First-principles data

| compound | symmetry | case | theory | remark | result | lab value |
|---|---|---|---|---|---|---|
| ZrTiMo2Si8 | No. 6 | - | r²SCAN | - | mean density of states in a window of roughly ±0.4 eV centred on EF 0.376 states/eV per atom | - |
| PbGeCSi | No. 156 | - | LDA | - | mean density of states in a window of roughly ±0.4 eV centred on EF 0.207 states/eV per atom | - |
| In2Al4N5Sb | No. 156 | biaxially strained by +2% in the (0001) plane, cell otherwise fixed | rev-vdW-DF2 | - | mean density of states in a window of roughly ±0.4 eV centred on EF 0.121 states/eV per atom; ⟨σ∥⟩ (tension positive) 5.693 GPa | - |
| CuAuSb | P4/nmm | - | LDA | doubtful | mean density of states in a window of roughly ±0.4 eV centred on EF 0.363 states/eV per atom | - |
| W2MoS6O3 | No. 65 | at 3 GPa | r²SCAN | - | mean density of states in a window of roughly ±0.4 eV centred on EF 0.247 states/eV per atom | - |
| TiRuO4 | P-421m | +1% uniaxial strain along [001] | AM05 | - | mean density of states in a window of roughly ±0.4 eV centred on EF 0.535 states/eV per atom | - |
| Ni8GeSi3 | No. 6 | - | r²SCAN | - | mean density of states in a window of roughly ±0.4 eV centred on EF 0.412 states/eV per atom | - |
| Pu2C3-type yttrium sesquicarbide | - | biaxially strained by +2.25% in the (001) plane, cell otherwise fixed | r²SCAN | - | mean density of states in a window of roughly ±0.4 eV centred on EF 0.335 states/eV per atom; energy relative to the unstrained structure 12.80 meV atom⁻¹; ⟨σ∥⟩ (tension positive) 6.250 GPa | - |
| B6N3AsP2 | No. 8 | (001)-plane biaxial strain: +1% | LDA | - | mean density of states in a window of roughly ±0.4 eV centred on EF 0.032 states/eV per atom | - |
| Co2PtPd | Cmmm | spins ferromagnetic | PBE | - | mean density of states in a window of roughly ±0.4 eV centred on EF 1.234 states/eV per atom; DOS spin polarization near EF -67.82 %; maximum local spin moment 1.907 μ_B | - |
| Y5Pt2Bi | No. 140 | - | PBEsol | doubtful: the average over energy may be far from the value at the Fermi level itself, and can even change the other way | mean density of states in a window of roughly ±0.4 eV centred on EF 0.960 states/eV per atom | - |
| WReTe4 | No. 11 | - | rev-vdW-DF2 | - | mean density of states in a window of roughly ±0.4 eV centred on EF 0.433 states/eV per atom | - |
| LiGaTaP3 | No. 40 | - | PBE | - | mean density of states in a window of roughly ±0.4 eV centred on EF 0.305 states/eV per atom | - |
| spinel LiTi2O4 | - | - | PBE | - | mean density of states in a window of roughly ±0.4 eV centred on EF 0.351 states/eV per atom | - |
| Ti4Pt3RuSi8 | No. 6 | - | r²SCAN | - | mean density of states in a window of roughly ±0.4 eV centred on EF 0.543 states/eV per atom | - |
| Ni2GeSi | No. 11 | (001)-plane biaxial strain: +1% | PBE | - | mean density of states in a window of roughly ±0.4 eV centred on EF 0.280 states/eV per atom | - |
| MoV3Se8 | No. 12 | biaxially strained by -2.4% in the (001) plane, cell otherwise fixed | PBEsol | - | mean density of states in a window of roughly ±0.4 eV centred on EF 0.613 states/eV per atom; DOS spin polarization near EF -0.61 %; maximum local spin moment 0.976 μ_B; energy relative to the unstrained structure 14.81 meV atom⁻¹; ⟨σ∥⟩ (tension positive) -5.498 GPa | - |
| pyrite-type platinum diantimonide | - | - | r2SCAN+rVV10 | - | mean density of states in a window of roughly ±0.4 eV centred on EF 0.138 states/eV per atom | - |
| Al5BN3P3 | No. 8 | - | PBEsol | - | mean density of states in a window of roughly ±0.4 eV centred on EF 0.069 states/eV per atom | - |
| Fe4Ta2O9 | No. 165 | biaxially strained by +1.5% in the (0001) plane, cell otherwise fixed | PBE | - | mean density of states in a window of roughly ±0.4 eV centred on EF 0.544 states/eV per atom; DOS spin polarization near EF -99.96 %; maximum local spin moment 3.610 μ_B; energy relative to the unstrained structure 5.224 meV atom⁻¹; ⟨σ∥⟩ (tension positive) 5.150 GPa | - |
| TiWAl2Co2 | No. 20 | - | AM05 | - | mean density of states in a window of roughly ±0.4 eV centred on EF 1.094 states/eV per atom; maximum local spin moment 0.001 μ_B | - |
| MnB2 (manganese diboride) | No. 191 | (0001)-plane biaxial strain: -0.8% | r²SCAN | - | mean density of states in a window of roughly ±0.4 eV centred on EF 0.144 states/eV per atom; maximum local spin moment 2.790 μ_B | unstrained MnB2 (P6/mmm): ordered moment = 2.6 μB (for Mn, 77 K) |
| Hf3Nb2Se8Te2 | No. 156 | constrained to the Hf3V2Se8Te2 lattice | r2SCAN+rVV10 | - | mean density of states in a window of roughly ±0.4 eV centred on EF 0.373 states/eV per atom | - |
| La2Ru3Fe3Si4 | No. 10 | -1.5% [010] uniaxial strain, lateral dimensions fixed | r²SCAN | - | mean density of states in a window of roughly ±0.4 eV centred on EF 0.565 states/eV per atom; DOS spin polarization near EF -37.17 %; maximum local spin moment 1.966 μ_B | - |
| NaFeO2 (sodium ferrite) | No. 166 | ↑↓↑↓ spin stacking of (10-11) planes | WC | doubtful | mean density of states in a window of roughly ±0.4 eV centred on EF 0.651 states/eV per atom | - |
| TaW2TiSe8 | Pmm2 | - | LDA | - | mean density of states in a window of roughly ±0.4 eV centred on EF 0.523 states/eV per atom | - |
| Sc2Ge3Te6 | No. 160 | - | PBEsol | - | mean density of states in a window of roughly ±0.4 eV centred on EF 0.237 states/eV per atom | - |
| WReS2Se2 | P-3m1 | - | PBE | - | mean density of states in a window of roughly ±0.4 eV centred on EF 0.434 states/eV per atom | - |
| WMoTe4 | No. 11 | -3.6% [010] uniaxial strain, lateral dimensions fixed | RPBE | - | mean density of states in a window of roughly ±0.4 eV centred on EF 0.310 states/eV per atom | - |
| HfCo6Ge4Si2 | No. 187 | (11-20)-plane biaxial strain: +2% | r²SCAN | - | mean density of states in a window of roughly ±0.4 eV centred on EF 0.594 states/eV per atom; energy relative to the unstrained structure 13.30 meV atom⁻¹; ⟨σ∥⟩ (tension positive) 8.352 GPa | - |
| Nb2Sn2S3Se5 | P3m1 | - | PBE+D3(BJ) | doubtful | mean density of states in a window of roughly ±0.4 eV centred on EF 0.523 states/eV per atom | - |
| Hf3Ti2Ga3 | No. 193 | (0001)-plane biaxial strain: +1.6% | PBEsol | doubtful | mean density of states in a window of roughly ±0.4 eV centred on EF 0.929 states/eV per atom; DOS spin polarization near EF -0.74 % | - |